First-principles data

formula, symmetry, case, theory, result
wurtzite-stannite Cu₂ZnGeS₄, -, "Te incorporated on the S sublattice (TeS) (site 2 of 3), on 1 of 16 sublattice sites", PET-OMat-S (machine-learned potential), substitution energy E_sub 1.04 eV
GdPt₂Si₂, P4/nmm, "(100) facet, 6.3 Å slab", GGA-PBEsol, work function φ 4.36 eV